Calculated properties

PBE predicts that tetragonal Cu$_2$GaAlS$_4$ in I-4 has a volume of 19 Å³/atom.